DFT results

We ran r2SCAN+U on the bismuth manganese vanadium oxide BiMnVO₅ (space group P2₁/c, monoclinic) and found that its mass density is 5.61 g/cm^3 and its E_compound − E_competing phases is 5 meV atom⁻¹.
When Ti₄SiN₂ (space group Cmcm, orthorhombic) is calculated with r2SCAN meta-GGA, the mass density is 4.86 g/cm^3, the E_compound − E_competing phases is 49 meV atom⁻¹, the energy of cohesion is 6.14 eV per atom and the DOS at E_F is 0.51 per eV per atom.
When Cd3Ga2S6 (space group R3) is calculated with r2SCAN+rVV10, the mass density is 4.21 g/cm^3, the E_compound − E_competing phases is 55 meV atom⁻¹ and the energy of cohesion is 3.36 eV per atom.
When intermetallic La₁₂Co₅In (space group Immm, orthorhombic) (no spin) is calculated with r2SCAN meta-GGA, the mass density is 6.80 g/cm^3, the energy of cohesion is 4.16 eV per atom and the DOS at E_F is 0.859 per eV per atom.
When SrCaSi (space group Pnma) is calculated with r2SCAN meta-GGA, the mass density is 2.85 g/cm^3, the E_compound − E_competing phases is -19 meV atom⁻¹ and the energy of cohesion is 3.40 eV per atom.
We ran r2SCAN meta-GGA on orthorhombic NiLuO₃ and found that its mass density is 9.17 g/cm^3, its E_compound − E_competing phases is -26 meV atom⁻¹ and its energy of cohesion is 6.00 eV per atom.
We ran r2SCAN meta-GGA on Heusler MnCo₂Ge and found that its mass density is 8.87 g/cm^3, its E_compound − E_competing phases is -44 meV atom⁻¹, its energy of cohesion is 4.41 eV per atom and its DOS at E_F is 0.31 per eV per atom.
We ran r2SCAN meta-GGA on intermetallic NaNiSn (space group Pnma, orthorhombic) and found that its mass density is 5.75 g/cm^3, its energy of cohesion is 3.13 eV per atom and its DOS at E_F is 0.39 per eV per atom.
When intermetallic CeNiBi (space group F4̄3m, cubic) is calculated with r2SCAN meta-GGA, the mass density is 9.32 g/cm^3, the E_compound − E_competing phases is 71 meV atom⁻¹ and the energy of cohesion is 4.36 eV per atom.
When intermetallic MnIr₇ (space group Fm3̄m, cubic) is calculated with r2SCAN meta-GGA, the mass density is 20.61 g/cm^3 and the energy of cohesion is 6.78 eV per atom.
We ran r2SCAN meta-GGA on Y3Cu9Al2 (space group Immm) and found that its mass density is 6.64 g/cm^3, its E_compound − E_competing phases is 42 meV atom⁻¹, its energy of cohesion is 4.18 eV per atom and its DOS at E_F is 0.47 per eV per atom.
When BaSi₂O₂N₂ (space group Pbcn, orthorhombic) is calculated with r2SCAN meta-GGA, the mass density is 4.53 g/cm^3, the E_compound − E_competing phases is -5 meV atom⁻¹ and the energy of cohesion is 6.09 eV per atom.
We ran r2SCAN meta-GGA on B1 ZrC and found that its mass density is 6.56 g/cm^3, its E_compound − E_competing phases is -65 meV atom⁻¹, its energy of cohesion is 7.65 eV per atom and its DOS at E_F is 0.13 per eV per atom. When it is measured, the density is 6730 kg/m³ and the cohesive energy is 360 kcal/mol.
When intermetallic Zr₆Os₇Ga₁₆ (space group Fm3̄m, cubic) is calculated with MS2, the mass density is 10.66 g/cm^3 and the DOS at E_F is 0.41 per eV per atom.
When the strontium palladium oxide SrPd₃O₆ (space group Cmmm, orthorhombic) is calculated with r2SCAN meta-GGA, the mass density is 6.89 g/cm^3, the E_compound − E_competing phases is -2 meV atom⁻¹, the energy of cohesion is 4.21 eV per atom and the DOS at E_F is 0.07 per eV per atom.
When Ta3Al2Si4 (space group C2) is calculated with r2SCAN meta-GGA, the mass density is 8.70 g/cm^3, the E_compound − E_competing phases is 42 meV atom⁻¹, the energy of cohesion is 5.93 eV per atom and the DOS at E_F is 0.16 per eV per atom.